Computed values

Calculations on the (100) facet of silver copper aluminum sulfide AgCuAl$_2$S$_4$ [No. 121] (10.6 Å film) with PET-MAD-S 1.6+D3(BJ) (machine-learned potential) yield a surface formation energy of 1.4 J m-2.